First-principles data

compound & symmetry & system & functional & volume per atom [Å³/atom] \\
\hline
Co1 Cu1 Ti1 & I4mm & at 2.5 GPa & SevenNet-l3i5 (machine-learned potential) & 12.5 \\